DFT results

Compound	Space group	Case	Theory	Remark	Result
Ca3MgZn2N2Sb2	Pm	-	r2SCAN	-	computed smallest direct gap 0.630 eV
rhombohedral TlSiP	R3m, rhombohedral	-	r2SCAN	doubtful: the gap is so narrow that the bands may be crossed or inverted	computed smallest direct gap 0.031 eV
tetragonal Zn4O3S	I-42m, tetragonal	+1.6% axial strain along [110] at fixed cross-section	B3LYP	-	computed smallest direct gap 2.598 eV
monoclinic Al5InP2As4	Cm, monoclinic	-	HSE06	-	computed smallest direct gap 2.296 eV
orthorhombic Li2Na2Rb3CsTe4	Fmm2, orthorhombic	-	PBEsol+D3(BJ)	-	computed smallest direct gap 2.055 eV
monoclinic HfCaNa2Te4	P2/m, monoclinic	-	DD-PBE0	-	computed smallest direct gap 0.955 eV
Ga2InPAs2	P3m1	-1.5% biaxial strain in the (0001) plane	HSE06	-	computed smallest direct gap 1.059 eV; energy relative to the unstrained cell 5.123 meV/atom; mean in-plane stress, positive in tension -2.225 GPa
rhombohedral ZnScInO4	R3m, rhombohedral	(0001)-plane biaxial strain: -1%	PBEsol	-	computed smallest direct gap 1.875 eV
tetragonal Ta2BaK2O7	I4/mmm, tetragonal	-	DD-RSH-CAM	-	computed smallest direct gap 5.439 eV
tetragonal BiCa4S2Cl	I4/mmm, tetragonal	-	r2SCAN	-	computed smallest direct gap 1.501 eV
monoclinic SnBa2Te3	C2/c, monoclinic	under 3 GPa	PBEsol	-	computed smallest direct gap 1.407 eV
triclinic C7H9NO2Se	P1, triclinic	-	LDA	-	computed smallest direct gap 3.970 eV